PET-OMat-S (machine-learned potential) run on CsK3In6 (space group I4mm) finished: enthalpy of formation = -0.13 eV/atom